{"formula": "Hf(CH2)(CH3)Cp2 adsorbed on Si-terminated HfSi(210) (axes b < c < a)", "xc": "optB88-vdW//rev-vdW-DF2", "remark": "the same calculation in rev-vdW-DF2 missed its lab check", "formation energy (against Hf(s), CH4(g) and H2(g)) [eV]": 9.35}
{"formula": "H at an interstitial site near the interface between HfO2/SiO2 and strained Si0.5Ge0.5(001) (in-plane lattice parameter of Si)", "case": "1.3 Å into the amorphous SiO2 from interface 1, the upper (001) face of Si0.5Ge0.5 against SiO2, bonded to 1 Si at charge +1, bonded to 1 Si at charge -1, Fermi level at the VBM of Si0.5Ge0.5, against H2 molecules", "xc": "DFT-HSE06", "remark": "one site in one model; its rebonding leaves an atom further out short of a bond; not converged with the cell's size; not checked against measurements", "formation energy (charge +1) [eV]": 0.87}